Simulation summary

When CoNiCu3Al5 (space group P4mm) is calculated with r²SCAN, the E_f is -0.40 eV/atom.
When SrSi6 (space group P4/mmm) is calculated with AM05, the average DOS within approximately ±0.2 eV of the Fermi level is 0.543 states/eV per atom.
When Al6Te2Se3S (space group P3m1) (-2% biaxial strain in the (0001) plane) is calculated with PBEsol+D3, the m_e* is 0.46 m_0.
Measurements on Tl2SiS3 (triclinic, P-1) find a density of 5.57 g/cm³ (calculated from lattice parameters, X-ray). We ran HSE06 on Tl2SiS3 (space group C2/m) and found that its density is 5.209 g/cc, its mean distance to the closest neighbouring atom is 2.434 angstrom, its lattice parameter a is 12.86 angstrom, its b lattice parameter is 6.739 angstrom, its c-axis lattice parameter is 9.411 angstrom and its angle β between the conventional lattice vectors a and c is 123.6 °.
We ran PET-MAD-S 1.6+D3(BJ) (machine-learned potential) on In3PAsSb (space group Pm) (-3.6% uniaxial strain along [100], other dimensions held) and found that its strain energy E_s is 11.21 meV atom⁻¹ and its uniaxial stress (+ tensile, − compressive) is -3.518 GPa.
We ran HSE06+D3(BJ) on VSnPtSe6 (space group Cm) (spins alternating (010) planes) and found that its computed band-gap energy is 0.00 eV.
We ran PBEsol on Cr2P2O7 (space group P21/c) and found that its magnetization M is 0.73 μB per atom.
We ran PBEsol on Co9AgCu2 (space group P-1) and found that its cell volume per atom is 11.1 Å3/atom.